Calculated properties

optB88-vdW gives Cd substituting for Zn in SrIrZnO5 (space group C2/c) (1 in 4) a density of states within about 0.4 eV of the Fermi level of 0.615 states/eV per atom, a spin polarisation near the Fermi level of -4.44 %, a net spin moment of the cell of 6.11 μB and a largest spin moment on one atom of 0.739 μB.

HSE06 hybrid DFT predicts that N substituting for O (site 5 of 8) in Hf2SnGeO8 (space group Pm) (1 in 16) (remark: doubtful: it includes the strain energy of another functional's geometry) has a substitution energy of 5.48 eV.

r2SCAN+rVV10 gives the (100) surface plane of vanadium molybdenum oxide V$_{2}$MoO$_{6}$ (space group P4$_{2}$/mnm) (9.3 Å thin film) (remark: doubtful: it includes the strain energy of another functional's geometry) a surface energy of 0.78 J/m2.

DFT (PBEsol) predicts that the titanium vanadium germanide Ti$_{2}$VGe$_{2}$ (space group P4/mbm) has a volume of 15.0 Å³/atom.

rev-vdW-DF2 gives tetragonal cesium superoxide (001) (10.7 Å thin film) a work function of 4.38 eV.

HSE06 hybrid DFT predicts that the (110) surface of Sc3Se (space group I-4) (7.8 Å film) has a density of states within about 0.2 eV of the Fermi level of 0.665 states/eV per atom.

DFT-LDA predicts that Ti$_{4}$CO (110) (space group I4$_{1}$md) (9.9 Å thin film) has a density of states within about 0.2 eV of the Fermi level of 1.108 states/eV per atom.

HSE06 hybrid DFT predicts that the (100) surface of SrPdSb (space group I41md) (6.7 Å film) has a work function of 3.50 eV.